Q: What does r2SCAN+rVV10 give for an α-In2Se3-type monolayer of AlInSe3 (Se-Al-Se-In-Se from the bottom) (the polar form is the one with its fourfold metal below, uniform polarization reversal at fixed lattice, starting with the fourfold metal below and sixfold above, s is the path length over all atoms) (remark: not checked against measurements)?
A: The change in electrostatic potential from the vacuum below to the vacuum above at s = 4.73 Å along the path is 1.55 V.